Computed values

formula  system  theory  mean Bader net atomic charge on tantalum [e]  mean Bader net atomic charge on zirconium [e]  mean Bader net atomic charge on magnesium [e]  mean Bader net atomic charge on oxygen [e]
ZrO₂:(Mg,Ta) in the polar Pca2₁ phase, on 3.12% and 6.25% of cation sites respectively  σ = 0, single SQS configuration, Zr₂₉Ta₂MgO₆₄  r2SCAN+rVV10  3.04  2.69  1.78  -1.34